compound & symmetry & functional & theoretical band gap E$_g$ [eV] \\
\hline
L12 Fe3Ga & Pm-3m & HSE03 & 0.00 \\